Computed values

ωB97M-V//ωB97X-D3(BJ) gives the gas-phase abstraction B(CH3)3 + CH3 → B(CH2)(CH3)2 + CH4 a reaction enthalpy at 298 K of -38.0 kJ/mol, a Gibbs energy of reaction at 100 °C and 1 bar of -37.9 kJ/mol, a Gibbs energy of reaction at 200 °C and 1 bar of -38.2 kJ/mol, a Gibbs energy of reaction at 300 °C and 1 bar of -38.5 kJ/mol and a Gibbs energy of reaction at 400 °C and 1 bar of -38.7 kJ/mol.
r2SCAN-D4//ωB97X-D3(BJ) gives the gas-phase reaction Al(CH3CH(CH3)O)(CH3)2 + Si(OH)2(OSiH3)2 → Al(OSi(OH)(OSiH3)2)(CH3)2 + CH3CH(CH3)OH (second reactant: a molecular model of a geminal silanol; surface modeled: silica) (remark: not checked against measurements; the pair has a much lower bound form, so the molecule may stay on the site instead; the new group bends back onto the metal, which a surface may not allow) a reaction enthalpy at 298 K of -39.7 kJ/mol.
PW6B95-D3(BJ)//ωB97X-D3(BJ) predicts that the gas-phase protolysis TaH3Cp2 + PH3 → TaH2(PH2)Cp2 + H2 (remark: the same calculation in ωB97M-V missed its lab check on transition metals' reaction enthalpies) has a reaction enthalpy at 298 K of -24.7 kJ/mol.
ωB97M-V//ωB97X-D3(BJ) predicts that the gas-phase protolysis Al(CH3CH(CH3)O)(CH3)2 + CH3C(O)OH → Al(CH3CH(CH3)O)(CH3C(O)O)(CH3) + CH4 has a reaction enthalpy at 298 K of -212.5 kJ/mol, a Gibbs energy of reaction at 100 °C and 1 bar of -190.2 kJ/mol, a Gibbs energy of reaction at 200 °C and 1 bar of -184.3 kJ/mol, a Gibbs energy of reaction at 300 °C and 1 bar of -178.4 kJ/mol and a Gibbs energy of reaction at 400 °C and 1 bar of -172.4 kJ/mol.
PW6B95-D3(BJ)//ωB97X-D3(BJ) predicts that the gas-phase proton-transfer reaction TaCl₅ + CH₃SH → Ta(CH₃S)Cl₄ + HCl (remark: the same calculation in ωB97M-V missed its lab check on transition metals' reaction enthalpies) has a reaction enthalpy at 298 K of 17.2 kJ/mol.
r2SCAN-D4//ωB97X-D3(BJ) predicts that the gas-phase proton-transfer reaction MoF₆ + PH₃ → Mo(PH₂)F₅ + HF (remark: the same calculation in ωB97M-V missed its lab check on transition metals' reaction enthalpies) has a reaction enthalpy at 298 K of 101.0 kJ/mol.
PBE0-D3(BJ)//ωB97X-D3(BJ) predicts that the gas-phase proton-transfer reaction Ti(CH₃)Cl₃ + H₂O₂ → Ti(CH₃)(OOH)Cl₂ + HCl (remark: the same calculation in ωB97M-V missed its lab check on transition metals' reaction enthalpies) has a reaction enthalpy at 298 K of 3.6 kJ/mol.
r2SCAN-D4//ωB97X-D3(BJ) predicts that the gas-phase protolysis Mo((CH3)3CN)2(N(CH3)2)2 + N2H4 → Mo((CH3)3CN)2(N(CH3)2)(NH2NH) + HN(CH3)2 (remark: the same calculation in ωB97M-V missed its lab check on transition metals' reaction enthalpies) has a reaction enthalpy at 298 K of -0.7 kJ/mol.
r2SCAN-D4//ωB97X-D3(BJ) predicts that the gas-phase proton-transfer reaction W(NH₂)₃F₃ + NH₃ → W(NH₂)₄F₂ + HF (remark: the same calculation in ωB97M-V missed its lab check on transition metals' reaction enthalpies) has a reaction enthalpy at 298 K of 94.6 kJ/mol.
ωB97M-V//ωB97X-D3(BJ) gives the gas-phase oxidative addition Rh(C2H4)(acac) + N2H4 → Rh(C2H4)(acac)(NH2)2 (acac: acetylacetonate) (remark: this method missed its lab check on transition metals' reaction enthalpies) a reaction enthalpy at 298 K of -97.2 kJ/mol, a Gibbs energy of reaction at 100 °C and 1 bar of -33.8 kJ/mol, a Gibbs energy of reaction at 200 °C and 1 bar of -17.0 kJ/mol, a Gibbs energy of reaction at 300 °C and 1 bar of -0.4 kJ/mol and a Gibbs energy of reaction at 400 °C and 1 bar of 15.8 kJ/mol.
PW6B95-D3(BJ)//ωB97X-D3(BJ) gives the gas-phase protolysis W((CH3)3CN)2(N(CH3)2)2 + N2H4 → W((CH3)3CN)2(N(CH3)2)(NH2NH) + HN(CH3)2 (remark: the same calculation in ωB97M-V missed its lab check on transition metals' reaction enthalpies) a reaction enthalpy at 298 K of 3.9 kJ/mol.
CCSD(T)//ωB97X-D3(BJ) gives the bimolecular gas-phase abstraction step CF₃ + SiH(CH₃)₃ → CHF₃ + Si(CH₃)₃ a reaction enthalpy at 298 K of -51.4 kJ/mol.
PW6B95-D3(BJ)//ωB97X-D3(BJ) predicts that the gas-phase proton-transfer reaction WO(CH₃O)Cl₃ + CH₃OH → WO(CH₃O)₂Cl₂ + HCl (remark: the same calculation in ωB97M-V missed its lab check on transition metals' reaction enthalpies) has a reaction enthalpy at 298 K of -25.2 kJ/mol.
CCSD(T)//ωB97X-D3(BJ) predicts that the insertion reaction Nb(CH₃)₃Cl₂ + SiCl₂ → Nb(SiCl₂CH₃)(CH₃)₂Cl₂ in the gas phase (remark: the same calculation in ωB97M-V missed its lab check on transition metals' reaction enthalpies) has a reaction enthalpy at 298 K of -177.4 kJ/mol.
ωB97M-V//ωB97X-D3(BJ) gives the gas-phase proton-transfer reaction Rh(CH₂CHCH₂)(CO)₂ + CH₃SH → Rh(CH₃S)(CO)₂ + CH₃CHCH₂ (remark: this method missed its lab check on transition metals' reaction enthalpies) a reaction enthalpy at 298 K of 33.7 kJ/mol, a Gibbs energy of reaction at 100 °C and 1 bar of 30.3 kJ/mol, a Gibbs energy of reaction at 200 °C and 1 bar of 29.5 kJ/mol, a Gibbs energy of reaction at 300 °C and 1 bar of 28.8 kJ/mol and a Gibbs energy of reaction at 400 °C and 1 bar of 28.2 kJ/mol.
r2SCAN-D4//ωB97X-D3(BJ) predicts that the gas-phase ligand exchange Ta(CH3)3Cl2 + Ga(CH3)3 → Ta(CH3)4Cl + Ga(CH3)2Cl (remark: not checked against measurements) has a reaction enthalpy at 298 K of 47.5 kJ/mol.
PBE0-D3(BJ)//ωB97X-D3(BJ) predicts that the gas-phase ligand exchange MoO2(acac)2 + AlCl3 → MoO2(acac)Cl + Al(acac)Cl2 (acac: acetylacetonate) (remark: not checked against measurements) has a reaction enthalpy at 298 K of -128.0 kJ/mol.
r2SCAN-D4//ωB97X-D3(BJ) predicts that the gas-phase ligand-exchange reaction WH₂(O)Cl₂ + AlH₃ → WH₃(O)Cl + AlH₂Cl (remark: not checked against measurements) has a reaction enthalpy at 298 K of -55.7 kJ/mol.
ωB97M-V//ωB97X-D3(BJ) predicts that the gas-phase protolysis InCp + CH3C(O)OH → In(CH3C(O)O) + CpH has a reaction enthalpy at 298 K of -0.5 kJ/mol, a Gibbs energy of reaction at 100 °C and 1 bar of -5.4 kJ/mol, a Gibbs energy of reaction at 200 °C and 1 bar of -6.3 kJ/mol, a Gibbs energy of reaction at 300 °C and 1 bar of -7.1 kJ/mol and a Gibbs energy of reaction at 400 °C and 1 bar of -7.8 kJ/mol.
PW6B95-D3(BJ)//ωB97X-D3(BJ) predicts that the gas-phase abstraction Rh(EtCp)(cod) + OH → Rh(cyclo[C(CH2CH2)CHCHCHCH])(cod) + H2O (cod: 1,5-cyclooctadiene) (remark: the same calculation in ωB97M-V missed its lab check on transition metals' reaction enthalpies) has a reaction enthalpy at 298 K of -65.4 kJ/mol.
ωB97M-V//ωB97X-D3(BJ) gives the gas-phase reaction MoCp2 + Si(OH)2(OSiH3)2 → MoH(OSi(OH)(OSiH3)2)Cp2 (second reactant: a molecular model of a geminal silanol; surface modeled: silica) (remark: not checked against measurements) a reaction enthalpy at 298 K of -119.3 kJ/mol, a Gibbs energy of reaction at 100 °C and 1 bar of -33.4 kJ/mol, a Gibbs energy of reaction at 200 °C and 1 bar of -10.6 kJ/mol, a Gibbs energy of reaction at 300 °C and 1 bar of 12.1 kJ/mol and a Gibbs energy of reaction at 400 °C and 1 bar of 34.6 kJ/mol.
ωB97M-V//ωB97X-D3(BJ) gives the gas-phase ligand exchange MoOCl4 + In(CH3)3 → MoO(CH3)Cl3 + In(CH3)2Cl (remark: not checked against measurements) a reaction enthalpy at 298 K of -82.8 kJ/mol, a Gibbs energy of reaction at 100 °C and 1 bar of -83.1 kJ/mol, a Gibbs energy of reaction at 200 °C and 1 bar of -83.5 kJ/mol, a Gibbs energy of reaction at 300 °C and 1 bar of -84.0 kJ/mol and a Gibbs energy of reaction at 400 °C and 1 bar of -84.5 kJ/mol.
ωB97M-V//ωB97X-D3(BJ) predicts that the gas-phase ligand exchange Mo(CH2CHCH2)Cp(CO)2 + Al(CH3)3 → Mo(CH3)Cp(CO)2 + Al(CH2CHCH2)(CH3)2 (remark: not checked against measurements) has a reaction enthalpy at 298 K of 151.2 kJ/mol, a Gibbs energy of reaction at 100 °C and 1 bar of 141.8 kJ/mol, a Gibbs energy of reaction at 200 °C and 1 bar of 138.5 kJ/mol, a Gibbs energy of reaction at 300 °C and 1 bar of 135.0 kJ/mol and a Gibbs energy of reaction at 400 °C and 1 bar of 131.3 kJ/mol.
r2SCAN-D4//ωB97X-D3(BJ) predicts that the gas-phase proton-transfer reaction VCl₄ + HCOOH → V(HCOO)Cl₃ + HCl (remark: the same calculation in ωB97M-V missed its lab check on transition metals' reaction enthalpies) has a reaction enthalpy at 298 K of 16.4 kJ/mol.
PBE0-D3(BJ)//ωB97X-D3(BJ) gives the gas-phase reaction Rh(hfac)(CO) + SiH₂Cl₂ → RhH(SiHCl₂)(hfac)(CO) (hfac: hexafluoroacetylacetonate) (remark: the same calculation in ωB97M-V missed its lab check on transition metals' reaction enthalpies) a reaction enthalpy at 298 K of -183.8 kJ/mol.
CCSD(T)//ωB97X-D3(BJ) gives the gas-phase proton-transfer reaction RuCl₂(CO)₃ + N₂H₄ → Ru(NH₂NH)Cl(CO)₃ + HCl (remark: the same calculation in ωB97M-V missed its lab check on transition metals' reaction enthalpies) a reaction enthalpy at 298 K of -61.7 kJ/mol.
PBE0-D3(BJ)//ωB97X-D3(BJ) predicts that the gas-phase protolysis MoCp2Cl2 + HCl → MoCpCl3 + CpH (remark: the same calculation in ωB97M-V missed its lab check on transition metals' reaction enthalpies) has a reaction enthalpy at 298 K of 43.2 kJ/mol.
r2SCAN-D4//ωB97X-D3(BJ) gives the gas-phase abstraction Pt(CH3)3Cp + F → Pt(CH2)(CH3)2Cp + HF (remark: the same calculation in ωB97M-V missed its lab check on transition metals' reaction enthalpies) a reaction enthalpy at 298 K of -159.9 kJ/mol.
PW6B95-D3(BJ)//ωB97X-D3(BJ) predicts that the gas-phase silylation reaction ReF₆ + Si₂H₆ → Re(SiH₃)F₅ + SiH₃F (remark: not checked against measurements; strong spin-orbit coupling is left out) has a reaction enthalpy at 298 K of -77.9 kJ/mol.
PW6B95-D3(BJ)//ωB97X-D3(BJ) gives the gas-phase protolysis Ir(acac)3 + CH3OH → Ir(CH3O)(acac)2 + Hacac (Hacac: acetylacetone (enol), acac: acetylacetonate) (remark: the same calculation in ωB97M-V missed its lab check on transition metals' reaction enthalpies) a reaction enthalpy at 298 K of 165.5 kJ/mol.
PW6B95-D3(BJ)//ωB97X-D3(BJ) predicts that the gas-phase proton-transfer reaction Zr(NH₂)F₃ + NH₃ → Zr(NH₂)₂F₂ + HF (remark: the same calculation in ωB97M-V missed its lab check on transition metals' reaction enthalpies) has a reaction enthalpy at 298 K of 112.6 kJ/mol.
ωB97M-V//ωB97X-D3(BJ) predicts that the gas-phase abstraction Sc(Me-amd)3 + CH3 → Sc(CH3NC(CH2)NCH3)(Me-amd)2 + CH4 (Me-amd: N,N'-dimethylacetamidinate) (remark: this method missed its lab check on transition metals' reaction enthalpies) has a reaction enthalpy at 298 K of -33.4 kJ/mol, a Gibbs energy of reaction at 100 °C and 1 bar of -37.2 kJ/mol, a Gibbs energy of reaction at 200 °C and 1 bar of -38.3 kJ/mol, a Gibbs energy of reaction at 300 °C and 1 bar of -39.5 kJ/mol and a Gibbs energy of reaction at 400 °C and 1 bar of -40.6 kJ/mol.